Simulation summary

Crystal & Space group & Functional & Result \\
\hline
Au1 Pt1 & R$\bar{3}$m, rhombohedral & r²SCAN & nearest-neighbour Pt–Pt distance 2.80 angstrom; nearest-neighbour Au–Au distance 2.83 angstrom \\
Au3 La2 Pd1 Sn4 & P$\bar{4}$m2, tetragonal & r²SCAN & closest Au–Sn contact distance 2.65 angstrom; closest Pd–Sn contact distance 2.70 angstrom; closest La–Pd contact distance 3.50 angstrom \\
Ir1 Pd3 Ti4 & P4/mmm, tetragonal & r²SCAN & closest Ti–Ir contact distance 2.68 angstrom; closest Ti–Pd contact distance 2.77 angstrom \\
Bi2 Sb1 Te1 & R$\bar{3}$m, rhombohedral & r2SCAN+rVV10 & closest Bi–Sb contact distance 3.14 angstrom; closest Bi–Te contact distance 3.23 angstrom \\
Au1 Ir1 La3 & Cmcm, orthorhombic & r²SCAN & closest La–Ir contact distance 2.86 angstrom; closest La–Au contact distance 3.08 angstrom \\
Cs1 I6 Pu1 Sn1 & P312, trigonal & r2SCAN+U & closest Pu–I contact distance 3.12 angstrom; closest Sn–I contact distance 3.18 angstrom; closest Cs–I contact distance 3.87 angstrom \\
La5YCu6 & Immm & r²SCAN & closest Y–Cu contact distance 2.98 angstrom; closest La–Cu contact distance 3.07 angstrom \\
RbK2UTe4 & P2/m & r2SCAN+rVV10 & closest U–Te contact distance 2.92 angstrom; closest K–Te contact distance 3.39 angstrom; closest Rb–Te contact distance 3.50 angstrom \\
As2 Co1 Eu1 & Cmcm, orthorhombic & r²SCAN & closest Co–As contact distance 2.27 angstrom; closest Eu–As contact distance 3.12 angstrom \\
K2 S6 Tc3 & C2/c, monoclinic & r²SCAN & nearest-neighbour S–S distance 2.11 angstrom; closest Tc–S contact distance 2.37 angstrom; closest K–S contact distance 3.08 angstrom \\
Al6 Gd1 Y1 & P$\bar{6}$m2, hexagonal & r²SCAN & nearest-neighbour Al–Al distance 2.73 angstrom; closest Y–Al contact distance 3.08 angstrom; closest Gd–Al contact distance 3.09 angstrom \\
NbAu2Zn & P4/mmm & r²SCAN & closest Au–Zn contact distance 2.74 angstrom; closest Nb–Au contact distance 2.90 angstrom \\
O12 Pa2 Y5 & C2/m, monoclinic & r²SCAN & closest Pa–O contact distance 2.12 angstrom; closest Y–O contact distance 2.19 angstrom \\
In4Ge & C2/m & r²SCAN & closest In–Ge contact distance 3.07 angstrom; nearest-neighbour In–In distance 3.07 angstrom \\
AgInGa & F-43m & r²SCAN & closest Ag–Ga contact distance 2.77 angstrom; closest Ag–In contact distance 2.77 angstrom \\
Ba3 Zn5 & P6$_{3}$/mmc, hexagonal & r²SCAN & nearest-neighbour Zn–Zn distance 2.56 angstrom; closest Ba–Zn contact distance 3.50 angstrom \\
Ag1 Ca2 N2 Ni1 & Pmmm, orthorhombic & r²SCAN & closest Ni–N contact distance 1.74 angstrom; closest Ag–N contact distance 2.05 angstrom; closest Ca–N contact distance 2.42 angstrom \\
Ba3 P2 Rh7 & R$\bar{3}$m, rhombohedral & r²SCAN & closest Rh–P contact distance 2.28 angstrom; nearest-neighbour Rh–Rh distance 2.76 angstrom; closest Ba–Rh contact distance 3.31 angstrom; nearest-neighbour Ba–Ba distance 3.38 angstrom \\
In2 Mg6 Pt1 & P$\bar{6}$2m, hexagonal & r²SCAN & closest Mg–Pt contact distance 2.66 angstrom; closest Mg–In contact distance 3.03 angstrom \\
K3MnZr2Te6 & C2/m & r2SCAN+rVV10 & closest Zr–Te contact distance 2.89 angstrom; closest Mn–Te contact distance 2.90 angstrom; closest K–Te contact distance 3.39 angstrom \\
Cl7 In1 Sn2 Tl2 & Imm2, orthorhombic & r2SCAN+rVV10 & closest Sn–Cl contact distance 2.49 angstrom; closest Tl–Cl contact distance 2.98 angstrom; closest In–Cl contact distance 3.19 angstrom \\
Au1 Pd1 Sn2 Sr1 & P4/nmm, tetragonal & r²SCAN & closest Pd–Sn contact distance 2.63 angstrom; closest Au–Sn contact distance 2.78 angstrom; closest Sr–Sn contact distance 3.54 angstrom \\
Zr3Ni2RhGa3 & P-62m & r²SCAN & closest Ni–Ga contact distance 2.56 angstrom; closest Rh–Ga contact distance 2.57 angstrom; closest Zr–Ni contact distance 2.73 angstrom \\
Cs1 F3 Sn1 & Pnma, orthorhombic & r²SCAN & closest Sn–F contact distance 2.03 angstrom; closest Cs–F contact distance 3.01 angstrom \\
Ga1 Mn5 & Cmmm, orthorhombic & r²SCAN & nearest-neighbour Mn–Mn distance 2.67 angstrom; closest Mn–Ga contact distance 2.69 angstrom \\
Ga1 I3 K2 & Immm, orthorhombic & r2SCAN+rVV10 & closest Ga–I contact distance 3.33 angstrom; closest K–I contact distance 3.43 angstrom \\
B2 K2 La2 O7 & P2$_{1}$/c, monoclinic & r²SCAN & closest B–O contact distance 1.36 angstrom; closest La–O contact distance 2.37 angstrom; closest K–O contact distance 2.67 angstrom \\
Au2 Bi1 P2 & C2/m, monoclinic & r²SCAN & nearest-neighbour P–P distance 2.21 angstrom; closest Au–P contact distance 2.36 angstrom; closest Bi–P contact distance 2.72 angstrom \\
Pd2AuSn4 & R-3m & r²SCAN & closest Pd–Sn contact distance 2.70 angstrom; closest Pd–Au contact distance 2.78 angstrom \\
Fr1 Rb1 Sb3 & Fmmm, orthorhombic & r2SCAN+rVV10 & nearest-neighbour Sb–Sb distance 2.78 angstrom; closest Rb–Sb contact distance 3.83 angstrom; closest Fr–Sb contact distance 4.00 angstrom \\
CeGaBr & P-3m1 & r2SCAN+rVV10 & nearest-neighbour Ga–Ga distance 2.53 angstrom; closest Ce–Br contact distance 3.05 angstrom; closest Ce–Ga contact distance 3.05 angstrom \\
Sr2 Zn3 & Immm, orthorhombic & r²SCAN & nearest-neighbour Zn–Zn distance 2.59 angstrom; closest Sr–Zn contact distance 3.34 angstrom \\